r2SCAN gives a sheet of Nb1 S1 Se1 a density of electronic states g(E) within roughly 0.2 eV on either side of the Fermi level of 0.920 states/eV per atom.
PBE gives Co1 Mo1 Re6 (P6̄m2) (+1% equibiaxial strain in (112̄0)) (remark: doubtful: the average over energy may be far from the value at the Fermi level itself, and can even change the other way) a density of electronic states g(E) within roughly 0.2 eV on either side of the Fermi level of 0.862 states/eV per atom.
PBE gives Cu1 Mn1 Te2 (P4/mmm) (remark: doubtful) a density of electronic states g(E) within roughly 0.2 eV on either side of the Fermi level of 0.534 states/eV per atom and an average band velocity magnitude at E_F of 6.355 10⁵ m/s.
MS2 predicts that Ir1 Ni3 Si4 (Pm) has a density of electronic states g(E) within roughly 0.2 eV on either side of the Fermi level of 0.261 states/eV per atom.